When HfPt2Ni in P4/mmm is calculated with r2SCAN meta-GGA, the D(E) averaged from about 0.4 eV below to about 0.4 eV above E$_{F}$ is 0.233 states/eV per atom.

We ran HSEsol on the point defect Zn$_\text{Mo}$ (site 1 of 2) in MoN in P6$_{3}$/mmc, hexagonal (Zn doping level: 25%) and found that its D(E) averaged from about 0.4 eV below to about 0.4 eV above E$_{F}$ is 0.194 states/eV per atom.